Computed values

compound & system & theory & remark & result \\
\hline
α-cristobalite SiO$_2$(101) slab with single (Q3) silanols at a coverage of 4.9 nm⁻² & C atom (in C4H12NOSi; bonded to 3 H and O) of the adsorbed product of the step O-SiMe2(NMe2)* + N2O → O-SiMe(NMe2)(OMe)* + N2 (earlier: SiMe2(NMe2)2 binds at O-H and loses NMe2 as HNMe2), coverage 0.61 per nm² & PBEsol ΔSCF on r²SCAN+rVV10 geometries & its lab check passed, but had no case like this; the product may have lower forms & BE(C 1s) relative to E$_{vac}$ of the surface prior to adsorption (single-line experimental calibration) 292.27 eV \\
bare Ru(0001) & C atom (bonded to H, 2 C and Ru; one of 3 alike) of intact adsorbed (2,4-dimethylpentadienyl)(ethylcyclopentadienyl)ruthenium, coverage 0.99 per nm² & PBEsol ΔSCF on r²SCAN+rVV10 geometries & its lab check passed, but had no case like this; partly dissociated, with a bond stretched by over 18% & C 1s binding energy (referenced to the Fermi level, calibrated to one measured line) 284.68 eV \\
Si(100)-(2×1) with two H atoms per dimer, one at each end & C atom (in C11H21O2; bonded to 3 H and C; one of 6 alike) of reacted 2,2,6,6-tetramethyl-3,5-heptanedione (enol) (turned into C11H21O2 (with H from the slab, on Si)), coverage 0.42 per nm² & PBEsol ΔSCF on r²SCAN+rVV10 geometries & its lab check passed, but had no case like this; other products may be lower & BE(C 1s) relative to E$_{vac}$ of the surface prior to adsorption (single-line experimental calibration) 289.42 eV \\
hydroxylated (-111) face of monoclinic-phase HfO$_2$ bearing 2.3 terminal and 2.3 bridging OH groups per square nanometer & C atom (in C12H14Hf; bonded to 3 H and C; 2.4 Å above the adsorbate-free surface's top heavy atom) of the adsorbed product of the step O-H* + O-Hf(MeCp)2(OMe)* → (O)2Hf(MeCp)2* + MeOH (earlier: Hf(MeCp)2Me(OMe) binds at O-H and loses Me as CH4), coverage 0.76 per nm² & PBEsol ΔSCF on r²SCAN+rVV10 geometries & its lab check passed, but had no case like this; the product may have lower forms & BE(C 1s) relative to E$_{vac}$ of the surface prior to adsorption (single-line experimental calibration) 290.09 eV \\
clean (110) surface of molybdenum & C atom (bonded to 2 O and C, and to Mo of the surface) of intact adsorbed EtCOOH, coverage 0.89 per nm² & r²SCAN ΔSCF on r²SCAN+rVV10 geometries & its lab check passed, but had no case like this & C 1s binding energy (referenced to the Fermi level, calibrated to one measured line) 286.52 eV \\